## Ca8Fe3N8 in #12
r2SCAN results
nearest-neighbour Fe–N distance: 1.73 Å
nearest-neighbour Ca–N distance: 2.35 Å

## Y3ScAl8 in #156
r2SCAN results
average Bader volume of Y: 16.9 Å³
average Bader volume of Sc: 13.4 Å³
average Bader volume of Al: 21.5 Å³